First-principles data

With DFT-r2SCAN, we obtain for Ti2Nb3Al3 (Pmmm) a n(Ti 3d) per atom summed over filled states of 2.8, a mean energy of the filled titanium 3d states measured from the Fermi level of -1.50 eV, a n(Nb 4d) per atom summed over filled states of 4.4, a mean energy of the filled niobium 4d states measured from the Fermi level of -1.94 eV, a n(Al 3p) per atom summed over filled states of 2.3 and a mean energy of the filled aluminum 3p states measured from the Fermi level of -2.89 eV.
Calculations on TiMn2Sb (Fm-3m) with DFT-r2SCAN yield a n(Sb 5p) per atom summed over filled states of 3.9 and a mean energy of the filled antimony 5p states measured from the Fermi level of -4.79 eV.
Calculations on Ag3LaF12 (R-3c) with DFT-r2SCAN yield a n(F 2p) per atom summed over filled states of 5.5 and a fluorine 2p band centre (filled states only, valence band top at zero) of -1.99 eV.
With DFT-r2SCAN, we obtain for NaTlOsF6 (P312) a n(Tl 6s) per atom summed over filled states of 1.9, a thallium 6s band centre (filled states only, valence band top at zero) of -3.94 eV, a n(Tl 6p) per atom summed over filled states of 0.3, a thallium 6p band centre (filled states only, valence band top at zero) of -5.87 eV, a n(Os 5d) per atom summed over filled states of 5.4 and an osmium 5d band centre (filled states only, valence band top at zero) of -4.00 eV.
Calculations on monoclinic dimethylarsinic acid (C2H7AsO2) with r²SCAN+rVV10 yield a n(As 4p) per atom summed over filled states of 1.7, an arsenic 4p band centre (filled states only, valence band top at zero) of -4.16 eV, a n(O 2p) per atom summed over filled states of 5.0 and an oxygen 2p band centre (filled states only, valence band top at zero) of -2.01 eV.
With r²SCAN+rVV10, we obtain for GdK3Cl6 (P21/c) a n(K 3p) per atom summed over filled states of 6.0, a potassium 3p band centre (filled states only, valence band top at zero) of -10.94 eV, a n(Gd 5d) per atom summed over filled states of 1.6, a n(Gd 4f) per atom summed over filled states of 7.1, a gadolinium 4f band centre (filled states only, valence band top at zero) of -2.68 eV and a n(Cl 3p) per atom summed over filled states of 5.6.
With DFT-r2SCAN, we obtain for GaAgY2 (Amm2) a n(Ga 4p) per atom summed over filled states of 2.6 and a mean energy of the filled gallium 4p states measured from the Fermi level of -1.70 eV.
With r²SCAN+U, we obtain for CaCrP2O8 (C2/m) a n(Cr 3d) per atom summed over filled states of 3.9, a chromium 3d band centre (filled states only, valence band top at zero) of -3.24 eV, a n(P 3p) per atom summed over filled states of 1.0, a phosphorus 3p band centre (filled states only, valence band top at zero) of -5.32 eV, a n(O 2p) per atom summed over filled states of 5.0 and an oxygen 2p band centre (filled states only, valence band top at zero) of -3.17 eV.
Calculations on MnCd4S5 (R3m) with r²SCAN+rVV10 yield a n(Cd 4d) per atom summed over filled states of 10, a cadmium 4d band centre (filled states only, valence band top at zero) of -7.78 eV, a n(Mn 3d) per atom summed over filled states of 5.3, a manganese 3d band centre (filled states only, valence band top at zero) of -2.27 eV, a n(S 3p) per atom summed over filled states of 5.2 and a sulfur 3p band centre (filled states only, valence band top at zero) of -2.35 eV.
Calculations on AuSc4GeO (Cmcm) with DFT-r2SCAN yield a n(Ge 4p) per atom summed over filled states of 3.5, a mean energy of the filled germanium 4p states measured from the Fermi level of -2.37 eV, a n(O 2p) per atom summed over filled states of 4.9 and a mean energy of the filled oxygen 2p states measured from the Fermi level of -6.70 eV.
With DFT-r2SCAN, we obtain for Pt5Pd4Ge4 (I4/m) a n(Pd 4d) per atom summed over filled states of 9.3, a mean energy of the filled palladium 4d states measured from the Fermi level of -3.35 eV, a n(Pt 5d) per atom summed over filled states of 9.0, a mean energy of the filled platinum 5d states measured from the Fermi level of -3.69 eV, a n(Ge 4s) per atom summed over filled states of 1.4 and a mean energy of the filled germanium 4s states measured from the Fermi level of -9.92 eV.
With DFT-r2SCAN, we obtain for Bi2PtPd9 (P4/mmm) a n(Bi 6p) per atom summed over filled states of 2.9 and a mean energy of the filled bismuth 6p states measured from the Fermi level of -4.49 eV.
Calculations on PtIr2 (Immm) with DFT-r2SCAN yield a n(Ir 5d) per atom summed over filled states of 7.8, a mean energy of the filled iridium 5d states measured from the Fermi level of -3.78 eV, a n(Pt 5d) per atom summed over filled states of 8.8 and a mean energy of the filled platinum 5d states measured from the Fermi level of -4.30 eV.
With DFT-r2SCAN, we obtain for Sn2V3NbC2 (P3m1) a n(Sn 5p) per atom summed over filled states of 2.8, a mean energy of the filled tin 5p states measured from the Fermi level of -3.89 eV, a n(C 2p) per atom summed over filled states of 3.3 and a mean energy of the filled carbon 2p states measured from the Fermi level of -4.56 eV.
Calculations on RhTa2Se6 (C2/m) with r²SCAN+rVV10 yield a n(Rh 4d) per atom summed over filled states of 8.0, a mean energy of the filled rhodium 4d states measured from the Fermi level of -3.86 eV, a n(Ta 5d) per atom summed over filled states of 3.7, a n(Se 4p) per atom summed over filled states of 4.3 and a mean energy of the filled selenium 4p states measured from the Fermi level of -3.97 eV.
Calculations on BaSr2CaCl8 (Pmmm) with r²SCAN+rVV10 yield a n(Ba 5p) per atom summed over filled states of 6.0, a barium 5p band centre (filled states only, valence band top at zero) of -10.35 eV, a n(Cl 3p) per atom summed over filled states of 5.8 and a chlorine 3p band centre (filled states only, valence band top at zero) of -1.33 eV.
Calculations on HfCeSr2As4 (P2/m) with r²SCAN+rVV10 yield a n(Ce 5d) per atom summed over filled states of 2.3, a n(Ce 4f) per atom summed over filled states of 1.0, a cerium 4f band centre (filled states only, valence band top at zero) of -0.76 eV, a n(Hf 5d) per atom summed over filled states of 2.7, a n(As 4s) per atom summed over filled states of 1.6 and an arsenic 4s band centre (filled states only, valence band top at zero) of -9.88 eV.
With DFT-r2SCAN, we obtain for Ba3Pt2Zn (Pnma) a n(Ba 5p) per atom summed over filled states of 6.0, a mean energy of the filled barium 5p states measured from the Fermi level of -14.12 eV, a n(Pt 5d) per atom summed over filled states of 9.5, a mean energy of the filled platinum 5d states measured from the Fermi level of -2.83 eV, a n(Zn 3d) per atom summed over filled states of 10 and a mean energy of the filled zinc 3d states measured from the Fermi level of -7.45 eV.
With DFT-r2SCAN, we obtain for Al2AuHf2 (P4/mbm) a n(Hf 5d) per atom summed over filled states of 3.1, a mean energy of the filled hafnium 5d states measured from the Fermi level of -2.18 eV, a n(Au 5d) per atom summed over filled states of 9.5, a mean energy of the filled gold 5d states measured from the Fermi level of -5.77 eV, a n(Al 3p) per atom summed over filled states of 2.4 and a mean energy of the filled aluminum 3p states measured from the Fermi level of -3.42 eV.
With DFT-r2SCAN, we obtain for AlGa2La8 (C2/m) a n(La 5d) per atom summed over filled states of 2.3, a mean energy of the filled lanthanum 5d states measured from the Fermi level of -1.09 eV, a n(La 4f) per atom summed over filled states of 0.1, a mean energy of the filled lanthanum 4f states measured from the Fermi level of -0.76 eV, a n(Ga 4s) per atom summed over filled states of 1.2 and a mean energy of the filled gallium 4s states measured from the Fermi level of -5.78 eV.
With DFT-r2SCAN, we obtain for Ga11BiBa2O20 (Cm) a n(Ga 4s) per atom summed over filled states of 0.5, a gallium 4s band centre (filled states only, valence band top at zero) of -5.31 eV, a n(Ga 4p) per atom summed over filled states of 0.8, a gallium 4p band centre (filled states only, valence band top at zero) of -3.11 eV, a n(O 2p) per atom summed over filled states of 5.0 and an oxygen 2p band centre (filled states only, valence band top at zero) of -1.97 eV.
With DFT-r2SCAN, we obtain for sodium magnesium phosphate (Pnma) a n(P 3p) per atom summed over filled states of 1.0, a phosphorus 3p band centre (filled states only, valence band top at zero) of -4.78 eV, a n(O 2p) per atom summed over filled states of 5.2 and an oxygen 2p band centre (filled states only, valence band top at zero) of -2.48 eV.
With DFT-r2SCAN, we obtain for ZnPt4La (F-43m) a n(La 5d) per atom summed over filled states of 2.4, a mean energy of the filled lanthanum 5d states measured from the Fermi level of -3.20 eV, a n(La 4f) per atom summed over filled states of 0.2, a mean energy of the filled lanthanum 4f states measured from the Fermi level of -2.12 eV, a n(Pt 5d) per atom summed over filled states of 9.0 and a mean energy of the filled platinum 5d states measured from the Fermi level of -3.18 eV.
Calculations on Nb6Ni16Si7 (Fm-3m) with DFT-r2SCAN yield a n(Nb 4d) per atom summed over filled states of 4.3, a mean energy of the filled niobium 4d states measured from the Fermi level of -2.88 eV, a n(Ni 3d) per atom summed over filled states of 8.9, a mean energy of the filled nickel 3d states measured from the Fermi level of -2.56 eV, a n(Si 3p) per atom summed over filled states of 3.2 and a mean energy of the filled silicon 3p states measured from the Fermi level of -4.74 eV.